Within WC, Al$_7$Ti (P2/m) (remark: doubtful) is found to have a DOS within ~0.2 eV of E$_F$ of 0.513 states/eV per atom.

SnIn$_2$ZnSr (I4mm) was studied in DFT (r2SCAN), where its DOS within ~0.2 eV of E$_F$ equals 0.237 states/eV per atom, its isotropically averaged Drude plasma energy equals 3.678 eV, its Drude plasma frequency for light polarized in the basal plane equals 4.123 eV and its c-axis Drude plasma frequency equals 2.566 eV.

Pd3Ag (Pm-3m) (-2.25% biaxial strain in the (001) plane) was studied in hybrid DFT (HSE06), where its DOS within ~0.2 eV of E$_F$ equals 0.733 states/eV per atom and its average in-plane stress (tensile positive) equals -3.419 GPa.

Within HSE12s, CuTa$_2$ (I4/mmm) is found to have a DOS within ~0.2 eV of E$_F$ of 0.691 states/eV per atom and a mean magnitude of the group velocity on the Fermi surface of 5.219 10⁵ m/s.

Within DFT (r2SCAN), NbMoW (Imma) is found to have a DOS within ~0.2 eV of E$_F$ of 1.059 states/eV per atom, an isotropically averaged Drude plasma energy of 3.789 eV and a direction-averaged ρλ of 10.87 10⁻¹⁶ Ω m².

Pt$_2$MgSi$_2$ (C2/m) was studied in WC, where its DOS within ~0.2 eV of E$_F$ equals 0.276 states/eV per atom, its isotropically averaged Drude plasma energy equals 4.424 eV and its direction-averaged ρλ equals 17.91 10⁻¹⁶ Ω m².

InNi$_2$ (Fd$\bar{3}$m) was studied in hybrid DFT (HSE06), where its DOS within ~0.2 eV of E$_F$ equals 0.702 states/eV per atom.

1T-titanium(IV) selenide (uniaxial strain ε = +1.2% along [1$\bar{1}$00]) was studied in HSE06+D3(BJ), where its DOS within ~0.2 eV of E$_F$ equals 0.093 states/eV per atom.

Nb$_4$Ta$_3$Hf (P4/mmm) was studied in r2SCAN-L, where its DOS within ~0.2 eV of E$_F$ equals 1.602 states/eV per atom.

Within r2SCAN+D3(BJ)-ATM, anti-CdI2-type dititanium monoxide (P$\bar{3}$m1) (ε = +2% along [1$\bar{1}$00], all other strain components zero) is found to have a DOS within ~0.2 eV of E$_F$ of 0.324 states/eV per atom, a mean magnitude of the group velocity on the Fermi surface of 4.193 10⁵ m/s, a strain energy E$_s$ of 5.330 meV atom⁻¹ and an axial stress under uniaxial loading (tensile positive) of 6.988 GPa.

PdTiZr (P4/nmm) (+1.6% (001) biaxial strain, out-of-plane dimension fixed) was studied in hybrid DFT (HSE06), where its DOS within ~0.2 eV of E$_F$ equals 0.570 states/eV per atom, its strain energy E$_s$ equals 8.392 meV atom⁻¹ and its average in-plane stress (tensile positive) equals 4.573 GPa.

Within r2SCAN+D3(BJ), Zr$_3$S$_3$Se$_2$Te (P3m1) (-0.8% biaxial strain parallel to (0001)) is found to have a DOS within ~0.2 eV of E$_F$ of 0.183 states/eV per atom, a strain energy E$_s$ of 1.376 meV atom⁻¹ and an average in-plane stress (tensile positive) of -1.006 GPa.

Within SCAN, IrTaSr (P4/nmm) is found to have a DOS within ~0.2 eV of E$_F$ of 0.691 states/eV per atom.

MgPt2Al (I4/mmm) (on the lattice of MgPt2In) was studied in hybrid DFT (HSE06), where its DOS within ~0.2 eV of E$_F$ equals 0.187 states/eV per atom and its mean magnitude of the group velocity on the Fermi surface equals 12.84 10⁵ m/s.

Ti$_2$Ta$_3$CN$_4$ (P$\bar{6}$m2) was studied in r2SCAN-L, where its DOS within ~0.2 eV of E$_F$ equals 0.350 states/eV per atom, its spin polarisation in the vicinity of the Fermi level equals 44.85 % and its largest single-site spin moment (m$_{max}$) equals 0.497 μ_B.

Cu$_2$AuPd$_5$ (I4/mmm) was studied in hybrid DFT (HSE06), where its DOS within ~0.2 eV of E$_F$ equals 0.573 states/eV per atom.

PdPt$_3$Y$_2$Si$_2$ (P3m1) (at the lattice parameters of Y$_2$Pt$_3$PdGa$_2$) was studied in DFT (r2SCAN), where its DOS within ~0.2 eV of E$_F$ equals 0.426 states/eV per atom.

Within DFT-PBEsol, W2GeSi3 (P4mm) is found to have a DOS within ~0.2 eV of E$_F$ of 0.116 states/eV per atom, a Voigt–Reuss–Hill shear modulus of 186.5 GPa, a polycrystalline Young's modulus (Hill) of 436.6 GPa, an isotropically averaged Drude plasma energy of 2.780 eV, a Drude plasma frequency for light polarized in the basal plane of 2.608 eV and a c-axis Drude plasma frequency of 3.095 eV.

Within DFT-PBEsol, AgRh$_2$Y$_3$ (P4/mmm) (+0.75% biaxial strain parallel to (001)) (remark: doubtful) is found to have a DOS within ~0.2 eV of E$_F$ of 0.723 states/eV per atom and a strain energy E$_s$ of 0.811 meV atom⁻¹.

Within DFT (r2SCAN), epsilon-tetramanganese nitride (under 12 GPa) is found to have a DOS within ~0.2 eV of E$_F$ of 0.765 states/eV per atom, a spin polarisation in the vicinity of the Fermi level of 9.10 % and a largest single-site spin moment (m$_{max}$) of 3.789 μ_B. In experiments on Mn4N (Pm-3m) at ambient pressure, the ordered moment is 4 μB (for Mn, corner site).

L1₂-ordered AgPt$_3$ (+2.4% (001) biaxial strain, out-of-plane dimension fixed) was studied in hybrid DFT (HSE06), where its DOS within ~0.2 eV of E$_F$ equals 0.678 states/eV per atom, its mean magnitude of the group velocity on the Fermi surface equals 5.261 10⁵ m/s, its strain energy E$_s$ equals 23.32 meV atom⁻¹ and its average in-plane stress (tensile positive) equals 9.428 GPa.

V$_3$P (Pm$\bar{3}$n) was studied in DFT (LDA) (remark: doubtful: the average over energy may be far from the value at the Fermi level itself, and can even change the other way), where its DOS within ~0.2 eV of E$_F$ equals 0.691 states/eV per atom.

Within DFT (r2SCAN), MgZrAuAg (F-43m) is found to have a DOS within ~0.2 eV of E$_F$ of 0.434 states/eV per atom, a mean magnitude of the group velocity on the Fermi surface of 5.197 10⁵ m/s, a Voigt–Reuss–Hill shear modulus of 37.34 GPa, a polycrystalline Young's modulus (Hill) of 101.1 GPa, an elastic stiffness coefficient c$_{11}$ of 141.9 GPa and an elastic stiffness coefficient c$_{12}$ of 101.3 GPa.

Within DFT (r2SCAN), Ir2In2B (Immm) is found to have a DOS within ~0.2 eV of E$_F$ of 0.299 states/eV per atom.

Within DFT (LDA), beta1-AlCu$_3$ (ε = +1.5% along [111], all other strain components zero) is found to have a DOS within ~0.2 eV of E$_F$ of 0.268 states/eV per atom and a mean magnitude of the group velocity on the Fermi surface of 11.76 10⁵ m/s.

NaAu3SnTe4 (P-43m) was studied in DFT (r2SCAN) (remark: doubtful), where its DOS within ~0.2 eV of E$_F$ equals 0.438 states/eV per atom.

ordered Zr$_{0.2}$Ti$_{0.8}$C (I4/m) was studied in DFT (LDA), where its DOS within ~0.2 eV of E$_F$ equals 0.154 states/eV per atom.

Within SCAN, YLaSbC$_2$ (I4mm) (at the lattice parameters of LaYSbO$_2$) is found to have a DOS within ~0.2 eV of E$_F$ of 0.894 states/eV per atom.

PdTi (P4/nmm) was studied in PBEsol+SOC, where its DOS within ~0.2 eV of E$_F$ equals 1.000 states/eV per atom.

Within WC, InRuZr$_2$ (P4/mmm) (under 8 GPa) is found to have a DOS within ~0.2 eV of E$_F$ of 0.777 states/eV per atom and a mean magnitude of the group velocity on the Fermi surface of 2.733 10⁵ m/s.

YLaCd$_4$ (F$\bar{4}$3m) was studied in hybrid DFT (HSE06), where its DOS within ~0.2 eV of E$_F$ equals 0.598 states/eV per atom, its Voigt–Reuss–Hill shear modulus equals 29.21 GPa, its polycrystalline Young's modulus (Hill) equals 74.70 GPa, its elastic stiffness coefficient c$_{11}$ equals 89.41 GPa, its elastic stiffness coefficient c$_{12}$ equals 39.74 GPa and its elastic stiffness coefficient c$_{44}$ equals 32.55 GPa.

Within DFT (r2SCAN), GaZr$_4$N$_3$ (Pm$\bar{3}$m) is found to have a DOS within ~0.2 eV of E$_F$ of 0.359 states/eV per atom.